Formula & Case & Method & Remark & Result \\
\hline
Si(111) covered by 1 ML F (one per top Si atom) & etch step (*Si)3Si• + CH2F2(g) → (*Si)3SiF + CH2F(g) (the dangling bond taking F from CH2F2), lateral cell area of 1.15 nm² & r²SCAN+rVV10 & this method missed its lab check on barriers; its electronic state is in doubt; semilocal DFT tends to lower or remove radicals' barriers & activation barrier (from the adsorbed state) 0.69 eV; transition-state energy (relative to the separated reactants) 0.43 eV; reverse barrier (from the adsorbed products) 1.14 eV; overall barrier (largest rise from any state to a later one, desorption included) 0.69 eV \\
hydroxylated (101) face of α-cristobalite (SiO₂) bearing 4.9 Q³ silanols per nm² & etch step (*O)SiF3 + H2O(g) → *OH + SiF3(OH)(g) (H2O breaking the last Si-O back bond), periodic slab with a lateral area of 1.63 nm² & HSE06-D3(BJ)//r²SCAN+rVV10 with a CCSD(T) cluster correction & r2SCAN+rVV10 missed its lab check on barriers & activation barrier (from the adsorbed state) 1.48 eV; transition-state energy (relative to the separated reactants) 0.94 eV; reverse barrier (from the adsorbed products) 1.20 eV \\